Simulation summary

Sb substituting for Hg in CuHg2GaSe4 [I-42m] (1 in 8) was studied in r2SCAN+SOC (remark: doubtful: it includes the strain energy of another functional's geometry), where its substitution energy equals 1.85 eV.
Sc substituting for Zr in MgLa2ZrO6 [P21/c] (1 in 4) was studied in PET-OMat-S (machine-learned potential), where its substitution energy equals 1.60 eV.
Within PET-OMat-S (machine-learned potential), Ru substituting for Sn in stannite-type Cu2HgSnSe4 (1 in 5) is found to have a substitution energy of 1.73 eV.
Co substituting for Rh in NbRhAs2 [#62] (1 in 8) was studied in MACE-MPA-0 (machine-learned potential), where its substitution energy equals 0.48 eV.
Within PET-OMAD-S (machine-learned potential), Au substituting for Pd (next to 2 In and 10 Pd) in Pd5In [#155] (1 in 20) is found to have a substitution energy of -0.06 eV.
Within PBEsol, Si substituting for P in Ga2AlN2P [#186] (1 in 6) is found to have a substitution energy of 1.25 eV.
Within PET-MAD-S 1.6 (machine-learned potential), Zr substituting for La in CaLaPd5P2 [P4/mmm] (1 in 4) is found to have a substitution energy of 1.75 eV.
Within MACE-MPA-0 (machine-learned potential), Cs substituting for Ba in BaMn2Ge2 [#139] (1 in 5) is found to have a substitution energy of 2.23 eV.
Within TM, Bi substituting for Rh in CsCl-type RhIn [#221] (1 in 16) (remark: doubtful: it includes the strain energy of another functional's geometry) is found to have a substitution energy of 3.68 eV.
Within HSE06, Ru substituting for Ir (site 2 of 3) in Y2FeIr4P3 [#21] (1 in 12) is found to have a substitution energy of -0.26 eV.
Within MACE-MPA-0 (machine-learned potential), Sb substituting for Te (4-fold site) in Tl2SnTe5 [Fmmm] (1 in 20) (remark: doubtful) is found to have a substitution energy of 0.13 eV.
Within PBEsol, Ru substituting for Sr (4-fold site) in SrHfO3 [#63] (1 in 8) is found to have a substitution energy of 8.72 eV.
Within SevenNet-0 (machine-learned potential), Hf substituting for Zr in ZrNb3C2N2 [P4/mmm] (1 in 4) is found to have a substitution energy of -0.36 eV.
Pb substituting for Mg in Mg4As3 [#220] (1 in 16) was studied in LDA (remark: doubtful: it includes the strain energy of another functional's geometry), where its substitution energy equals 1.31 eV.
Within r2SCAN, Sn substituting for In (next to 4 In, 4 Mg and 4 Y) in Mg2YIn3 [C2/m] (1 in 18) is found to have a substitution energy of -0.12 eV.
Re substituting for Mn in Mn2Al [#139] (1 in 18) was studied in LDA (remark: doubtful: it includes the strain energy of another functional's geometry), where its substitution energy equals 0.36 eV.
Within HSE06, S substituting for C in Ti3AlC2 MAX phase (1 in 16) is found to have a substitution energy of 0.27 eV.
Sb substituting for Te in Cd7S3Se2Te2 [#44] (1 in 4) was studied in PBEsol, where its substitution energy equals 1.46 eV.
Cl substituting for S in Zr2AgS4 [Fd-3m] (1 in 32) was studied in r2SCAN+D3(BJ)-ATM, where its substitution energy equals 0.27 eV.
Within r2SCAN, F substituting for O (next to 4 Sn) in a sheet of Sn3CuO4 (1 in 16) is found to have a substitution energy of -1.08 eV.
N substituting for O in Hf6O [#12] (1 in 4) was studied in PBEsol, where its substitution energy equals 1.72 eV.
S substituting for Bi in LiBaBi [#194] (1 in 8) was studied in PBEsol, where its substitution energy equals -0.79 eV.
Hf substituting for Ti in TiMnCu4In2 [#123] (1 in 4) was studied in PBEsol, where its substitution energy equals -0.07 eV.
Rh substituting for Pt in CuPtF6 [#148] (1 in 4) was studied in r2SCAN+D3(BJ)-ATM (remark: doubtful: it includes the strain energy of another functional's geometry), where its substitution energy equals -1.54 eV.
Within r2SCAN+SOC, W substituting for Ir in L12 TiIr3 [Pm-3m] (1 in 24) (remark: doubtful: it includes the strain energy of another functional's geometry) is found to have a substitution energy of 1.12 eV.
Within HSE06, Sb substituting for P (next to 3 Al and 1 In) in InAl3P2As2 [#8] (1 in 8) is found to have a substitution energy of 0.98 eV.
P substituting for Se in NpOSe [#129] (1 in 8) was studied in HSE06 (remark: doubtful: it includes the strain energy of another functional's geometry), where its substitution energy equals -1.28 eV.
P substituting for Te (site 2 of 2) in Y3SnTe2 [#15] (1 in 12) was studied in r2SCAN+D3(BJ), where its substitution energy equals -0.35 eV.
Within HSE06, Mg substituting for Na (site 3 of 3) in Na3InCl6 [#146] (1 in 9) is found to have a substitution energy of 0.61 eV.
Within PBEsol, Ti substituting for vanadium in Zr2V3Cr [#166] (1 in 12) is found to have a substitution energy of 0.23 eV.
As substituting for S (site 2 of 3) in Ba2Sn3S8 [#12] (1 in 16) was studied in LDA (remark: doubtful: it includes the strain energy of another functional's geometry), where its substitution energy equals 2.25 eV.
Within HSE06, P substituting for Se (site 1 of 3) in Zn7S4Se3 [#160] (1 in 9) (remark: doubtful: it includes the strain energy of another functional's geometry) is found to have a substitution energy of 2.40 eV.